Task: estimate the HSE06 on r2SCAN geometries result for an O atom (bonded to 2 Ga and 1 Zn at 1.84 to 1.95 Å) in amorphous InGaZnO₄ cooled from the melt at 3 K/ps (quenched sample no. 5, free of defects) (remark: such values missed their lab check; a learned potential made the glass).
Answer: ¹⁷O NMR quadrupolar coupling parameter C_Q 6.01 MHz